formula  symmetry  system  theory  remark  result  lab value
Ti2AgAl3  Cmmm  +0.75% biaxial strain in the (010) plane  PBEsol  -  near-Fermi-level density of states (DOS, window half-width ≈ 0.2 eV) 0.503 states/eV per atom; strain-induced change in total energy 1.170 meV/atom; direction-averaged in-plane stress σip (positive for tension) 1.526 GPa  -
LaFeGa5  No. 123  lattice fixed to that of ScFeGa5  r2SCAN  -  minimum optical phonon frequency ω_min at the Γ point (imaginary modes negative) 80.22 cm⁻¹  -
LiBiTe2  No. 166  -  PET-OMAD-S (machine-learned potential)  -  B0 31 GPa  -
LaPdSi  No. 109  -  HSE06  -  theoretical energy gap 0.0 eV  -
Ba2Bi3  No. 71  +2% biaxial strain in (001), no Poisson relaxation  PBEsol  -  minimum optical phonon frequency ω_min at the Γ point (imaginary modes negative) 38.79 cm⁻¹  -
TiRhPt  Imm2  -  PET-OMAD-S (machine-learned potential)  -  mean atomic volume 15 Å³ per atom  -
AlInTe2  No. 23  -  MS0  -  theoretical energy gap 0.0 eV  -
TiRuRhAl  Imm2  -  BEEF-vdW  -  near-Fermi-level density of states (DOS, window half-width ≈ 0.4 eV) 0.174 states/eV per atom  -
Hf2CSe  R-3m  -  PET-MAD-S 1.6 (machine-learned potential)  -  heat of formation -1.3 eV/atom  -
Ga5AlP2As4  No. 146  uniaxially strained by +3.6% along [1-100], zero transverse strain  PBEsol  -  minimum optical phonon frequency ω_min at the Γ point (imaginary modes negative) 61.68 cm⁻¹  -
4H-silicon carbide  -  pressure: 5 GPa  TASK  -  theoretical Eg (direct) 4.208 eV  SiC (cubic, F-43m) at ambient pressure: smallest direct gap 6.0 eV (300 K)
Co2RuSi2  I4/mmm  -  PET-OMat-S (machine-learned potential)  -  mean atomic volume 12 Å³ per atom  -
V5MoNi2  P-4m2  -  PET-OMat-S (machine-learned potential)  -  heat of formation -0.1 eV/atom  -
thortveitite-type In2Ge2O7  C2/m  -  B3LYP+SOC  -  theoretical energy gap 4.1 eV  band gap 4.43 eV
GaAl3N3As  No. 156  biaxially strained by -0.8% in the (0001) plane  r2SCAN  -  unit-cell parameter a 3.285 Å; mass per unit volume 4.270 g/cm³; mean distance to the closest neighbouring atom 1.970 Å; shortest N–neighbor distance in the first coordination shell 1.891 Å; longest N bond length in the first coordination shell 1.990 Å  -
HfTa2Pt2S10  No. 12  biaxially strained by -1.5% in the (100) plane  rVV10  -  near-Fermi-level density of states (DOS, window half-width ≈ 0.4 eV) 0.300 states/eV per atom; strain-induced change in total energy 3.349 meV/atom; direction-averaged in-plane stress σip (positive for tension) -1.749 GPa  -
Na3Bi2SbTe6  No. 12  -  PBEsol  doubtful: it relaxed to a cell whose proportions differ from the given one's by over 8%  polycrystalline longitudinal sound velocity 2.967 km s⁻¹; polycrystalline transverse sound velocity 1.685 km s⁻¹; elastic Debye temperature θD 176.3 K  -
BaCu2InS4  I-42m  -  PET-OMAD-S (machine-learned potential)  -  elastic stiffness constant C44 19.79 GPa; Hill-averaged Poisson ratio 0.338; polycrystalline longitudinal sound velocity 4.283 km s⁻¹; polycrystalline transverse sound velocity 2.119 km s⁻¹; elastic Debye temperature θD 254.3 K  -
TiGe  No. 194  -  PBEsol+DMFT  -  maximum dynamically screened moment of a d shell in the paramagnetic state 0.072 Bohr magnetons; largest unscreened (instantaneous) d-shell local moment 1.626 Bohr magnetons; quasiparticle mass enhancement factor m*/mb 1.174  -
CdPb4Te5  No. 139  -  revTPSS  doubtful: it includes the strain energy of another functional's geometry  heat of formation -0.4 eV/atom  -
Co2Zn2Ge  P-3m1  -  SevenNet-0 (machine-learned potential)  -  heat of formation -0.1 eV/atom  -
La2TeSeHF  No. 44  -  LDA  doubtful: it includes the strain energy of another functional's geometry  heat of formation -2.2 eV/atom  -
K2SiAs2  No. 72  -  r2SCAN  -  heat of formation -0.6 eV/atom  -
AlB2-type manganese diboride  No. 191  +2.25% shear deformation between [0001] and [11-20]  PBEsol  doubtful: the result may have an error that comes from the set-up or the analysis  maximum local spin moment 2.123 Bohr magnetons  unstrained MnB2 (P6/mmm): ordered moment 2.6 μB (for Mn, 77 K)